monoclinic ordered Sr0.5Ca0.5YAu2Zn2 in C2/m
functional: HISS
average volume per atom: 22.7 A^3/atom

cubic In2Ge2Te7 in Fd-3m
functional: TM
DOS within ~0.4 eV of EF: 0.774 states/eV per atom

orthorhombic Al3BSb4 in Amm2
functional: DFT-r2SCAN
density: 4.522 g/cm3
mean nearest-neighbour (NN) spacing: 2.492 Å
a-axis lattice constant: 4.196 Å
cell parameter along the b axis: 8.446 Å
unit-cell edge length c: 11.99 Å
mean first-shell distance at the Sb site: 2.548 Å

cubic TiRhCuGa intermetallic in F-43m, +2.4% isotropic strain within the (111) plane
functional: DFT-PBEsol
lowest Γ-point phonon frequency excluding acoustic modes (imaginary reported as negative): 93.22 cm^-1

cubic YAgCuIn intermetallic in F-43m, lattice parameters set to ScAgCuIn values
functional: DFT-r2SCAN
λe-ph: 0.279
electronic mean free path ℓ at 300 K: 11.47 nm

tetragonal WNi2Ag intermetallic in P4/mmm
functional: r2SCAN+rVV10
DOS within ~0.2 eV of EF: 0.548 states/eV per atom
average vF: 4.593 10⁵ m/s
direction-averaged Drude plasma frequency: 5.651 eV
unscreened plasma energy in the basal plane: 5.839 eV
c-axis Drude plasma frequency: 5.254 eV
bulk resistivity × MFP, directional mean: 8.877 10⁻¹⁶ Ω m²

orthorhombic ordered YIn0.5Al0.5 in Amm2
functional: optB88-vdW
remark: doubtful
average vF: 2.621 10⁵ m/s

monoclinic ordered CdSe0.25S0.5Te0.25 in Pm
functional: PET-OMat-S+D3(BJ) (machine-learned potential)
average volume per atom: 28.3 A^3/atom

Y2Ir2In in Immm
functional: DFT-HSE06
remark: without LO-TO splitting
highest Γ-point phonon frequency: 196 cm^-1

tetragonal Rb2CdF2Br2 in I4/mmm
functional: DFT-HSE06
remark: without LO-TO splitting
highest Γ-point phonon frequency: 237 cm^-1

SrCoO6I in P312
functional: r2SCAN+rVV10
average volume per atom: 13.0 A^3/atom

HfMoCo4 in F-43m
functional: r2SCAN+rVV10
DOS within ~0.2 eV of EF: 1.561 states/eV per atom

cubic NbW intermetallic in Fd-3m
functional: rSCAN
average volume per atom: 16.7 A^3/atom

tetragonal YLuPAsO8 in I-4m2
functional: TASK
directionally averaged hole effective mass (harmonic mean): 3.578 mₑ

VNb2 in P-3m1
functional: DFT-r2SCAN
resistivity ρ at 300 K: 38.7 μΩ·cm

cubic Co2CuAl intermetallic in Fm-3m, lattice parameters set to Rh2CuAl values
functional: WC
calculated electronic band gap: 0.00 eV

PbCd5Te3S3 in P1
functional: PET-OMAD-S (machine-learned potential)
Hill-averaged shear modulus GH: 11.49 GPa
aggregate Young's modulus Y (VRH): 31.66 GPa
highest zone-center phonon frequency of the computed cell: 288.1 cm^-1
ΔH_mix relative to PbCd5S6 (R3) and PbCd5Te6 (R3): -6.711 meV per atom
Poisson's ratio from the Hill-averaged bulk and shear moduli: 0.377
longitudinal wave velocity of the polycrystalline aggregate: 3.196 km/s

rhombohedral NaRhSSe in R3m
functional: DFT-PBEsol
ΔHf: -0.73 eV atom⁻¹

trigonal beryllium cadmium selenide BeCd2Se3 in P3m1
functional: DFT-r2SCAN
ΔHf: -0.71 eV atom⁻¹

monoclinic Rb2AcYTe3S in Pm
functional: TM
average electron effective mass: 0.50 mₑ

orthorhombic calcium cadmium copper oxide CaCdCu4O6 in Pmm2, -1.5% isotropic strain within the (100) plane
functional: OFR2
DOS within ~0.4 eV of EF: 0.286 states/eV per atom

rhombohedral ordered Hg0.8Zn0.2Se0.2Te0.8 in R3m
functional: Stillinger-Weber (force field)
average volume per atom: 31.4 A^3/atom

SnAuAgIn in I-4m2
functional: DFT-PBEsol
remark: without LO-TO splitting
highest Γ-point phonon frequency: 144 cm^-1

cubic MgZrNi4 intermetallic in F-43m
functional: PET-OMat-S (machine-learned potential)
ΔHf: -0.42 eV atom⁻¹